Simulation summary

- ZnGeO3 ilmenite, +1% biaxial strain in the (10-10) plane: r2SCAN+D3(BJ) theoretical bandgap energy 2.62 eV
- rhombohedral V3AlO6 (R3, no. 146): SevenNet-0 (machine-learned potential) (remark: without LO-TO splitting) highest phonon wavenumber at q = 0 (without LO–TO splitting) 604 1/cm
- cubic perovskite AlLaO3, +2% uniaxial strain along [110]: GGA-PBEsol energy relative to the unstrained structure 4.394 meV/atom, uniaxial normal stress (compression negative) 6.721 GPa
- monoclinic Ni2CoPtSi4 (Pm, no. 6), +1.6% uniaxial strain along [010]: GGA-PBEsol distance from silicon to the furthest atom in its first coordination sphere 2.607 Å, mean lateral strain ε_lat -0.643 %
- B2 WMo (Pm-3m), started as P4/mmm: AM05 ΔE relative to the CsCl-type structure 1.82 meV/atom
- monoclinic Ni3CoSi4 (Pm, no. 6), -1.5% biaxial strain in the (010) plane: GGA-PBEsol electronic DOS in a window of about ±0.2 eV centered on the Fermi energy 0.266 states/eV per atom, energy relative to the unstrained structure 1.162 meV/atom, mean in-plane normal stress in the tension-positive convention -1.107 GPa
- orthorhombic Al3B5N8 (Pmm2, no. 25), at 1.5 GPa: PBE0@PBE theoretical bandgap energy 4.96 eV
- rhombohedral ZnCdSe2 (R-3m, no. 166): GGA-PBEsol (remark: doubtful) electronic DOS in a window of about ±0.2 eV centered on the Fermi energy 0.238 states/eV per atom
- monoclinic VTaSe5 (Pm, no. 6): DFT-LDA formation energy per atom -0.35 eV per atom
- rhombohedral FeRuBi2O6 (R3, no. 146), +1% biaxial strain in the (0001) plane: PET-OMat-S (machine-learned potential) energy relative to the unstrained structure 1.779 meV/atom, mean in-plane normal stress in the tension-positive convention 2.155 GPa
- trigonal HfWZrC3 (P3m1, no. 156): PET-OMAD-S (machine-learned potential) elastic stiffness c44 205.8 GPa
- monoclinic Ge3Si3N8 (Pm, no. 6): PBE+D3 theoretical lowest direct band-gap energy E_dir 3.441 eV
- orthorhombic NbRuO4 (Cmmm, no. 65), +2% biaxial strain in the (001) plane, other dimensions held: GGA-PBE magnetic moment 0.13 Bohr magnetons per atom
- Ge3Si (R3m), -3% biaxial strain in the (10-10) plane: GGA-PBEsol frequency of the lowest Γ-point optical mode (negative values denote imaginary frequencies) 49.44 1/cm
- Ni2CuSn (Ama2): LDA (VWN) electronic DOS in a window of about ±0.2 eV centered on the Fermi energy 0.580 states/eV per atom
- MgSnZn2O4 (P-42m), -1.6% uniaxial strain along [001]: GGA-PBE a-axis length 4.889 Å, cell parameter along the c axis 4.675 Å, theoretical density 5.019 g/cm3, average nearest-neighbor distance ⟨dNN⟩ 2.056 Å, minimum first-shell distance around Mg 2.021 Å, distance from magnesium to the furthest atom in its first coordination sphere 2.021 Å